Compound  Symmetry  Case  Method  Result  expt.
BaLaFe2O6  Fm-3m, no. 225  -3% uniaxial strain along [111]  DFT-r2SCAN  near-Fermi-level density of states (DOS, window half-width ≈ 0.2 eV) 0.243 states/eV per atom; spin polarization P close to the Fermi level -18.28 %; largest atomic spin magnetic moment 3.429 μ_B  -
La3Ni13B2  P6/mmm, no. 191  -  DFT-PBE  unit cell dimension a 5.056 angstrom; lattice parameter c 10.96 angstrom  a = 5.072 Å (298 K)